Q: What does r2SCAN give for the (10-13) surface of ThNi2Al (P63/mmc) (no spin)?
A: The E_vac − EF is 3.40 eV.

Q: What does r2SCAN give for the (101) face of Ti₆AuGa₅ (Immm)?
A: The E_vac − EF is 4.06 eV.

Q: What does r2SCAN give for the (101̄0) face of Sr₃IrN₃ (P6₃/m)?
A: The E_vac − EF is 2.45 eV.

Q: What does r²SCAN+rVV10 give for the (201) face of CaPtSb (Pnma)?
A: The E_vac − EF is 3.49 eV.

Task: estimate the r2SCAN result for the (111) face of manganese distannide (I4/mcm).
Answer: E_vac − EF 4.15 eV

Q: What does r2SCAN give for the (10-1) surface of Hf3Ni7 (P-1) (no spin)?
A: The E_vac − EF is 4.31 eV.

Task: estimate the r2SCAN result for the (100) face of Pd₉Si₂ (Pnma).
Answer: E_vac − EF 4.96 eV

Task: estimate the r2SCAN result for the (107) face of Mn₂Al (I4/mmm).
Answer: E_vac − EF 4.08 eV

Q: What does r2SCAN give for the (10-11) surface of Ho2Fe3Al (R-3m)?
A: The E_vac − EF is 2.74 eV.

Q: What does r2SCAN give for the (011) face of diniobium carbide (Pnma)?
A: The E_vac − EF is 3.81 eV.

Task: estimate the r2SCAN result for the (210) face of TaRhGe (Pnma).
Answer: E_vac − EF 4.63 eV

Q: What does r2SCAN give for the (150) face of Ti₂Ge₃ (Cmce)?
A: The E_vac − EF is 4.32 eV.